Simulation summary

| compound | case | method | remark | result |
|---|---|---|---|---|
| HfO2:In (Pca2₁, 6.25% cation-site substitution, 1.56% of O sites vacant for charge balance) | biaxially strained (0%) (111) film, one Hf30In2O63 special quasi-random supercell, monodomain state, direction 1 the long axis and direction 3 the polar axis, with P measured from fluorite | r²SCAN+rVV10 | not checked against measurements | e33 -1.22 C/m2; e31 -1.42 C/m2; e32 -1.25 C/m2; e15 -0.15 C/m2; e24 0.59 C/m2 |
| polar orthorhombic (Pca21) Hf0.5Zr0.5O2 with S on 3.12% of the anion sites | stress-free, one quasi-random Hf16Zr16O62S2 cell, single domain, axis 1 the long one and 3 along the polarization as counted from fluorite | r²SCAN+rVV10 | not checked against measurements | e33 -1.57 C/m2; e31 -1.40 C/m2; e32 -1.69 C/m2; e15 -0.21 C/m2; e24 0.69 C/m2 |
| Sc-substituted wurtzite GaN (8.33% cation-site substitution) | (0001) monodomain film, in-plane biaxial strain -3%, a single quasi-random Ga44Sc4N48 configuration | r²SCAN+rVV10 | not checked against measurements | e33 0.51 C/m2; e31 -0.70 C/m2; e15 -0.48 C/m2; effective e31 of a clamped film -0.84 C/m2 |
| Ce-doped polar orthorhombic HfO2 (Pca2₁) with Ce on 12.5% of cation sites | mechanically free, single Hf28Ce4O64 SQS, monodomain, long axis as 1, polarization as 3, sign of P taken from the fluorite reference | r²SCAN | not checked against measurements | e33 -1.42 C/m2; e31 -1.77 C/m2; e32 -1.39 C/m2; e15 -0.24 C/m2; e24 0.62 C/m2 |
| Pca2_1 HfO2:(Al,Si) with 6.25% Al and 3.12% Si on the cation sublattice and 1.56% charge-compensating V_O on the O sublattice | mechanically free, single Hf29Al2SiO63 SQS, monodomain, long axis as 1, polarization as 3, sign of P taken from the fluorite reference | HSE06 | not checked against measurements; the polar phase is strongly distorted | e33 -1.70 C/m2; e31 -2.22 C/m2; e32 -1.43 C/m2; e15 -0.50 C/m2; e24 0.74 C/m2 |
| HfO2:(Y,F) in the polar Pca2₁ phase, 6.25% cation-site Y and 3.12% anion-site F | mechanically free, single Hf30Y2O62F2 SQS, monodomain, long axis as 1, polarization as 3, sign of P taken from the fluorite reference | PBEsol | not checked against measurements | e33 -1.29 C/m2; e31 -1.49 C/m2; e32 -1.37 C/m2; e15 -0.24 C/m2; e24 0.65 C/m2 |
| Lu-substituted wurtzite Al0.67Sc0.33N (16.7% cation-site substitution) | zero pressure, one Al24Sc16Lu8N48 SQS, single-domain state | r²SCAN+rVV10 | not checked against measurements | e33 3.15 C/m2; e31 -0.85 C/m2; e15 -0.18 C/m2; effective e31 of a clamped film -3.59 C/m2 |
| Gd-substituted wurtzite Ga0.75Sc0.25N (4.17% cation-site substitution) | zero pressure, one Ga34Sc12Gd2N48 SQS, single-domain state | PBEsol | not checked against measurements | e33 1.65 C/m2; e31 -0.52 C/m2; e15 -0.28 C/m2; effective e31 of a clamped film -1.34 C/m2 |
| polar orthorhombic (Pca21) Hf0.5Zr0.5O2 with uncompensated vacancies on 1.56% of the O sites | stress-free, one quasi-random Hf16Zr16O63 cell, single domain, axis 1 the long one and 3 along the polarization as counted from fluorite | LDA | not checked against measurements | e33 -1.80 C/m2; e31 -1.17 C/m2; e32 -1.51 C/m2; e15 -0.15 C/m2; e24 0.74 C/m2 |
| wurtzite Al0.75Sc0.25N with Ca on 2.08% of the cation sites and O on 2.08% of the anion sites | zero pressure, one Al35Sc12CaN47O SQS, single-domain state | HSE06 | not checked against measurements | e33 2.31 C/m2; e31 -0.72 C/m2; e15 -0.29 C/m2; effective e31 of a clamped film -1.97 C/m2 |
| C-doped polar orthorhombic HfO2 (Pca2₁) with C on 6.25% of cation sites | mechanically free, single Hf30C2O64 SQS, monodomain, long axis as 1, polarization as 3, sign of P taken from the fluorite reference | r²SCAN | not checked against measurements | e33 -0.66 C/m2; e31 -1.56 C/m2; e32 -1.16 C/m2; e15 -0.27 C/m2; e24 0.47 C/m2 |
| wurtzite Al0.75Sc0.25N doped with Be on 18.8% of cation sites and charge-compensated by vacancies on 6.25% of the N sites | zero pressure, one Al27Sc12Be9N45 SQS, single-domain state | PBEsol | not checked against measurements | e33 2.71 C/m2; e31 -0.64 C/m2; e15 -0.11 C/m2; effective e31 of a clamped film -2.66 C/m2 |